Cu3PSb (P3m1), at 2 GPa by GGA-PBEsol -> lattice constant a 3.681 Å, lattice constant c 6.631 Å, density 7.327 g/cm³, mean distance to the nearest neighbour 2.367 Å
trigonal WMoSeTe<sub>3</sub> (No. 156), (0001) biaxial strain, ε = -1.2% by rev-vdW-DF2 -> lattice constant a 3.445 Å, lattice constant c 13.91 Å, density 8.610 g/cm³, mean distance to the nearest neighbour 2.672 Å, shortest distance from Mo to its first shell of neighbours 2.559 Å, longest distance from Mo to its first shell of neighbours 2.732 Å